DFT results

Crystal & Symmetry & System & Functional & Remark & Result \\
\hline
Hf0.5Zr0.5O2/SiO2/(001) Si heterostructure & - & O atom (bonded to 1 H at 0.97 Å, 1 Si at 1.69 Å and 1 Zr at 2.21 Å; bonded to the added H; 0.6 Å into the amorphous SiO2 from the SiO2/Hf0.5Zr0.5O2 interface nearest the channel's lower face) at interstitial H (charge +1; 1.2 Å into the amorphous SiO2 from the SiO2/Hf0.5Zr0.5O2 interface nearest the channel's lower face) in a stack & PBEsol ΔSCF on HSE06 geometries & atoms' shifts narrowly missed their lab check; one small model of the interface; a final state kept from drawing electrons into an empty level; without the defect, a final state kept from drawing electrons into an empty level & O 1s core-level shift (CLS) referenced to the same atom in the defect-free cell 3.08 eV; O 1s ΔBE, initial-state part (with defect minus without, same atom) 2.37 eV; final-state component of the O 1s CLS vs. the same atom in the defect-free cell 0.71 eV \\
GaAs & - & Ga_{As}-S_{As} associate, charge 0, spin 1/2, about C1 symmetry, nucleus: Ga with 1 Ga at 2.37 Å and 3 As at 2.46 to 2.47 Å, 2.37 Å from the atom with the most spin & DD-PBE0 on HSE06 geometries & sensitive to the k-mesh; rough, as it's sensitive to the k-mesh; the isotropic part lacks core polarization & ⁶⁹Ga isotropic hyperfine coupling -50.6 MHz; dipolar hyperfine coupling T(⁶⁹Ga) (A∥ = A_iso + 2T) 0.24 MHz \\
organosilicate glass (SiCOH) with CH3/Si = 1/3 (Si30C10O55H30 model) & - & reaction Si-O + H2S → Si-SH + H-O of one molecule with one Si-O bond, at one 1.63 Å bond picked for a low product, with the attacked Si bonded to 3 O and 1 C, and the leaving O to 2 Si at an angle of 151° to the bond, at the transition state & r²SCAN+rVV10 & the glass is a bond-switching model & Bader charge on the attacked Si atom 2.98 e; partial charge (Bader) on the leaving O -1.54 e; Bader charge on the S atom of the molecule -0.51 e; Bader charge of the transferred hydrogen 0.54 e \\
ordered Ga0.75Al0.25P & P-43m, #215 & Fe_{Ga}, ordered alloy, chemical potentials referenced to the elemental phases & r²SCAN with HSE06 band edges & not checked against measurements & formation energy (E_F = E_g/2) 1.55 eV; stable charge state q at midgap E_F -1 e \\